Simulation summary

crystal & symmetry & system & method & remark & result \\
\hline
chalcopyrite CuInSe$_2$ & I-42d, tetragonal & -1% uniaxial strain along [001] & MACE-MPA-0+D3(BJ) (machine-learned potential) & - & E$_{strained}$ − E$_{unstrained}$ 0.224 meV per atom; uniaxial stress σ (positive in tension) -0.290 GPa \\
TiWO$_4$ & I-4m2, tetragonal & -2.25% biaxial strain in the (001) plane, other dimensions held & PET-MAD-S 1.6 (machine-learned potential) & - & E$_{strained}$ − E$_{unstrained}$ 25.55 meV per atom; average in-plane normal stress (+ tensile, − compressive) -17.80 GPa \\
Fe$_3$Co & Cmmm, orthorhombic & +3% uniaxial strain along [010] & SevenNet-l3i5 (machine-learned potential) & - & E$_{strained}$ − E$_{unstrained}$ 4.381 meV per atom; uniaxial stress σ (positive in tension) 4.619 GPa \\
Sc$_6$InN$_7$ & R-3m, rhombohedral & +3% biaxial strain in the (0001) plane & PBEsol & doubtful & E$_{strained}$ − E$_{unstrained}$ 28.28 meV per atom \\